{"compound": "L12 Fe3Ni", "space_group": "Pm-3m", "method": "SevenNet-0 (machine-learned potential)", "alloy formation energy referenced to the Fm-3m phases of nickel and iron [meV per atom]": -60.40}